amorphous In-Ga-Zn oxide (In:Ga:Zn = 2:1:2), O atom (bonded to 2 Ga and 1 Zn; 3.91 Å from the defect) at interstitial H (charge -1; as H on metal; nearest metals Ga at 1.6 Å, Ga at 2.1 Å, Zn at 2.9 Å, Ga at 3.2 Å and Ga at 3.2 Å) by r2SCAN (remark: such values missed their lab check; a learned potential made the glass; usually not the lowest form at this charge; the sign means little, as η is near 1) -> quadrupole coupling C_Q of ¹⁷O 2.41 MHz, field-gradient asymmetry η 0.99
H2S adsorbed on bare Si(111), with adatoms and rest atoms (2×2), coverage 0.65 per nm², reacted: split into SH (on Si) and H (on Si), 1 S-H bond opened by rev-vdW-DF2//r²SCAN+rVV10 (remark: the same calculation in r2SCAN+rVV10 missed its lab check; other products may be lower) -> reactive adsorption energy from the gas (negative if exothermic) -2.08 eV
the reaction CH3CHCH* → CH3CCH* + H* on Co/Si-terminated CoSi2(110) by RPBE//rev-vdW-DF2 -> activation barrier from the adsorbed reactant 0.86 eV
Ge:Ga (Fd-3m, [Ga] = 2.0×10²⁰ cm⁻³, 0.463% of Ge sites), neutral dopants in a periodic supercell, lattice constants fixed at the undoped r2SCAN values, -43m site symmetry by r2SCAN (remark: not checked against measurements) -> mean nearest-neighbor distance of Ga 2.429 Å, displacement of Ga from the lattice site 0.00 Å, mean nearest-neighbor distance of the replaced atom in the undoped host 2.458 Å
amorphous indium gallium zinc oxide with an atomic ratio of In:Ga:Zn = 4:1:1, Ga atom (bonded to 5 O; 3.94 Å from the defect) at an O vacancy holding two H (charge +2; as one H on metal and a hydroxyl; the missing O was bonded to 2 In, 1 Ga and 1 Zn; nearest metals In at 1.6 Å, Ga at 2.4 Å, In at 2.5 Å, Zn at 2.8 Å and In at 3.7 Å) by LAK on r²SCAN geometries (remark: such values missed their lab check; a learned potential made the glass) -> quadrupole coupling C_Q of ⁷¹Ga 12.6 MHz
the gas-phase ion-pair formation e⁻ + CF3OCH3 → CF3O⁻ + CH3⁺ + e⁻, parent molecule: methyl trifluoromethyl ether by CCSD(T)//ωB97X-D3(BJ) (remark: not checked against measurements) -> thermochemical threshold energy at 0 K 9.45 eV
amorphous In-Zn-O with In:Zn = 1:1, Zn atom (bonded to 4 O; 2.42 Å from the defect) at an O vacancy holding one H (charge +1; as H on metal; the missing O was bonded to 1 In and 3 Zn; nearest metals Zn at 1.7 Å, In at 2.2 Å, Zn at 2.4 Å, Zn at 2.5 Å and In at 3.3 Å) by LAK on r²SCAN geometries (remark: such values missed their lab check; a learned potential made the glass) -> quadrupole coupling C_Q of ⁶⁷Zn -16.0 MHz
Nb (space group No. 229), Co interstitial defect by optB86b-vdW on r²SCAN geometries (remark: not checked against measurements) -> solution energy (against bulk Co) 2.03 eV
tetragonal (P42/nmc) ZrO2 with Y on 6.25% of the cation sites and compensating vacancies on 1.56% of the O sites, with the dopants filling adjacent cation planes in turn, normal to the polar phase's b axis, stress-free, Zr30Y2O63 cell by LDA (remark: the same calculation in r2SCAN+rVV10 missed its lab check) -> energy relative to the polar Pca21 phase -16.4 meV per formula unit
lone Ru adatom at a B step of Ru(0001) whose edge carries Sb in every third site, the step having a triangular microfacet by PBEsol (remark: the adatom is metastable, as it's lower once it enters or rearranges the surface; functionals disagree on its spin; the added element's arrangement is assumed) -> energy at the step's foot relative to the terrace -0.611 eV
gaseous [W(OMe)5]2 by ωB97M(2)//PBE0-D3(BJ) (remark: a ground state's spin is unsure) -> energy of the singlet relative to the triplet -50.6 kJ/mol
InGaZnO4 (amorphous, quench rate = 270 K/ps), In atom (bonded to 6 O; 2.21 Å from the defect) at an O vacancy holding one H (charge +1; as H on metal; the missing O was bonded to 1 In and 2 Zn; nearest metals Zn at 1.8 Å, In at 2.2 Å, Zn at 2.3 Å, In at 2.8 Å and Ga at 3.1 Å) by LAK on r²SCAN geometries (remark: such values missed their lab check, which had only other elements; a learned potential made the glass; includes a lasting rearrangement of the glass; the sign means little, as η is near 1) -> quadrupole coupling C_Q of ¹¹⁵In -208 MHz